With rev-vdW-DF2, we obtain for the reaction Co(iPr-amd)* + H* → Co* + HiPr-amd* on Si-terminated CoSi2(111) (HiPr-amd: N,N'-diisopropylacetamidine, iPr-amd: N,N'-diisopropylacetamidinate) (remark: this method missed its lab check; the saddle is only one stage's, and another may be higher; DFT didn't follow the whole path) an ETS − EIS, with the reactants adsorbed separately as the initial state of 0.98 eV. With LAK on r²SCAN geometries, we obtain for a Ga atom (neighbours O at 1.84, 1.89, 1.91 and 1.94 Å; nearest metal Ga at 2.72 Å; 1.71 Å from the defect) at an O vacancy (charge +1; the missing O was bonded to 3 Ga; nearest metals Ga at 1.7 Å, Ga at 1.7 Å, Ga at 2.5 Å, Ga at 3.1 Å and Ga at 3.1 Å) in amorphous Ga₂O₃ (a-Ga₂O₃) (remark: a learned potential made the glass; this form is never the stable one in HSE06) a s contribution to the local spin moment in the PAW sphere of 0.042 electrons, a p-orbital spin population in the atom's PAW sphere of 0.048 electrons and a d-projected spin population within the atomic PAW sphere of 0.017 electrons. With r2SCAN, we obtain for a Zn atom (neighbours O at 1.90, 1.95 and 2.06 Å; H at 1.64 Å; nearest metal Zn at 2.82 Å; 1.64 Å from the defect) at an O vacancy holding one H (charge 0; as H on metal; the missing O was bonded to 1 Ga and 2 Zn; nearest metals Ga at 1.8 Å, Zn at 1.9 Å, Zn at 2.1 Å, Zn at 2.8 Å and Zn at 3.8 Å) in a-InGaZnO₄ at a low density of 5.24 g/cm³ (remark: not checked against measurements; a learned potential made the glass; it may ionize in a larger cell; the isotropic part lacks core polarization; this form is never the stable one in HSE06) an isotropic ⁶⁷Zn hyperfine coupling constant of 38.6 MHz, a principal ⁶⁷Zn hyperfine coupling constant of smallest magnitude of 34.8 MHz, a principal ⁶⁷Zn HFCC (middle in magnitude) of 36.4 MHz and a principal value of A(⁶⁷Zn) with the largest magnitude of 44.5 MHz. With r²SCAN with HSE06 band edges, we obtain for Pd_{Zr} in polar orthorhombic ZrO₂ (remark: less sure for a partly filled d or f shell; the host's gap may be too narrow) a (2-/3-) thermodynamic transition level above the valence band edge of 3.79 eV, a (2-/3-) thermodynamic transition level below the conduction band edge of 1.71 eV, a (3-/4-) thermodynamic transition level above the valence band edge of 4.08 eV and a (3-/4-) thermodynamic transition level below the conduction band edge of 1.42 eV. Calculations on Si on Ga's site next to a vacancy of As in zinc-blende GaAs [F-43m] (net spin 0 μB at charge 0 and 1 μB at charge -1) with HSE06 (remark: the same atoms are lower as another defect; one vibration describes it poorly; such barriers missed their lab check, and real ones can be far lower) yield a classical barrier to electron trapping by the defect in charge state 0, from configuration-coordinate curves of 0.04 eV and an Eb (Marcus), electron capture, q = 0 of 0.02 eV. Calculations on the band of the Si-H stretch of SiH bonded to three Si (4 modes per cell) on Si(100)-2×1 saturated with one NH₂ and one H per dimer (NH₂ groups aligned on one side of the row) (simulation cell of 1.2 nm²) with PBEsol yield an average length of the stretching bonds of 1.512 Å. With rev-vdW-DF2 with spin-orbit coupling, we obtain for a 5-layer stack of BN in Ab Bc Ca Bc Ab stacking (sites labeled bottom to top, uppercase for anions and lowercase for cations) (remark: not checked against measurements) a M-point conduction-band minimum (CBM) measured from the upper-surface vacuum level of -1.930 eV, a CBM weight on layer 1 from the bottom of 5 %, a CBM weight on layer 2 from the bottom of 18 %, a CBM weight on layer 3 from the bottom of 53 %, a CBM weight on layer 4 from the bottom of 18 % and a CBM weight on layer 5 from the bottom of 5 %. Calculations on the etch reaction HfF4(s) + 3 CF3COOH(g) → HfF(CF3COO)3(g) + 3 HF(g) of HfF₄(s) [C2/c] with RPBE//r²SCAN+rVV10 (remark: only r2SCAN+rVV10 has a lab check's verdict) yield an overall reaction energy per atom removed of 1.72 eV. With r²SCAN+rVV10//rev-vdW-DF2, we obtain for CH₃CH surface species on a TaSi₂(101̄2) slab with silicon termination (remark: the same calculation in rev-vdW-DF2 missed its lab check) an E_form using CH₄ gas and H₂ gas as references of 1.32 eV. With ωB97M-V without VV10//ωB97X-D3(BJ), we obtain for gaseous SnBr3 (name: tin tribromide) a permanent dipole moment (PDM) of 1.64 D. With LAK ΔSCF on r²SCAN geometries, we obtain for an O atom (neighbours Ga at 1.93 Å (which has 4 O), In at 2.16 Å (6 O), In at 2.18 Å (5 O), In at 2.41 Å (6 O)) in amorphous In-Ga-Zn oxide (In:Ga:Zn = 2:3:1) (defect-free, quenched sample 2) (remark: not checked against measurements; a learned potential made the glass) an O 1s core-level binding energy shift relative to the O average in the defect-free film of 0.08 eV. Calculations on the gas-phase TS for protolytic formation of SiH₂ClOCH₃ from SiH₂Cl₂ and CH₃OH with release of HCl (reaction path with spin multiplicity 1) with ωB97X-D3(BJ) yield a length of the developing hydrogen–chlorine bond of 1.73 Å and a H–Cl Mayer bond order (forming bond) of 0.36. With PBEsol ΔSCF on r²SCAN+rVV10 geometries, we obtain for an O atom (bonded to C, and to Ru of the surface; one of 3 alike) of intact adsorbed tricarbonyl(2,3-dimethylbutadiene)ruthenium on Ru(0001) with a quarter monolayer of atomic oxygen adsorbed at hcp hollows in a (2×2) arrangement (adsorption density 0.99 nm⁻²) (remark: not checked against measurements; at best metastable, as a reacted form is lower) an O 1s binding energy shift vs. C-bonded O in gaseous Ru(dmbd)(CO)₃ after adding the work function of the surface without the adsorbate of -2.61 eV. With PBEsol on HSE06 geometries, we obtain for the (Ga_{In} + Vac_{In}) complex in bixbyite In₂O₃ (charge 0, spin 1/2, on the In site with 6 O at a mean 2.19 Å and the In site with 6 O at a mean 2.19 Å, about C1 symmetry, nucleus: In with 6 O at 2.10 to 2.47 Å, 3.33 Å from the atom with the most spin) an indium-115 quadrupole coupling constant eQV_zz/h of 267 MHz and an atomic spin population (Voronoi partitioning) of 0.000 electrons. With unimolecular rate theory on ωB97M(2)//PBE0-D3(BJ), we obtain for gaseous cyclo[C(CH3)(SiCl3)CHCHCHCH] (10 Pa in a N₂ background of 100 Pa) (remark: the same calculation in ωB97M-V missed its lab check on main-group rates; faster routes may be missing) a log10 of the upper-bound overall first-order rate of one-step unimolecular decomposition in s⁻¹ at 100 °C of -22.7, a log10 of the upper-bound overall first-order rate of one-step unimolecular decomposition in s⁻¹ at 200 °C of -13.6, a log10 of the upper-bound overall first-order rate of one-step unimolecular decomposition in s⁻¹ at 300 °C of -7.6, a log10 of the upper-bound overall first-order rate of one-step unimolecular decomposition in s⁻¹ at 400 °C of -3.5 and a temperature for an upper-limit total one-step unimolecular decomposition rate of 0.01 s⁻¹ of 445 °C. With r2SCAN, we obtain for an O atom (bonded to 1 Ga and 3 Zn; 3.57 Å from the defect) at interstitial H (charge -1; as a hydroxyl; nearest metals In at 2.7 Å, In at 2.8 Å, In at 2.8 Å, Ga at 2.9 Å and Zn at 3.3 Å) in amorphous In-Ga-Zn oxide (In:Ga:Zn = 3:1:2) (remark: such values missed their lab check; a learned potential made the glass; it may ionize in a larger cell; metals trap two of the electrons, and in HSE06 such forms are almost never as stable as charge +1) a C_Q (e²qQ/h) of ¹⁷O of -2.43 MHz and an EFG asymmetry parameter η of 0.15.